near-interface V_Si in a SiO2/Si0.75Ge0.25(110) stack (Si0.75Ge0.25 strained to Si), 4.5 Å from interface 2 on the Si0.75Ge0.25 side, at a site with 1 Ge and 3 Si nearest neighbours by DFT (r2SCAN) (remark: one site in one model; one charge is only metastable; a broken-symmetry spin state; the same calculation in HSE06 missed its lab check) => transition level above valence band of Si0.75Ge0.25 (+1/0) -0.36 eV
near-interfacial H_i defect in a heterostructure of HfO2/SiO2 on Si0.75Ge0.25(001) epitaxially strained to Si, in Si0.75Ge0.25, 6.6 Å from the lower Si0.75Ge0.25(001)/SiO2 interface (no. 4), bonded to 2 Si for q = +1 and 1 Si for q = -1 by hybrid DFT (HSE06) (remark: one site in one model; a metastable level; this method missed its lab check) => transition level above valence band of Si0.75Ge0.25 (0/-1) 0.37 eV, transition level below conduction band of Si0.75Ge0.25 (0/-1) 0.55 eV, transition level above valence band of amorphous HfO2 (0/-1) 3.85 eV, transition level below conduction band of amorphous HfO2 (0/-1) 1.71 eV, transition level above valence band of amorphous SiO2 (0/-1) 4.41 eV, transition level below conduction band of amorphous SiO2 (0/-1) 3.06 eV